{"formula": "Si2Cl6 adsorbed on bare Ni(111)", "case": "coverage 1.20 per nm², intact", "xc": "r2SCAN+rVV10", "remark": "at best metastable, as a reacted form is lower in r2SCAN+rVV10", "shortest nonbonded distance from adsorbate Cl to surface Ni [Å]": 3.03, "largest change in Si-Si bond length on adsorption [Å]": 0.037, "largest change in Si-Cl bond length on adsorption [Å]": 0.009}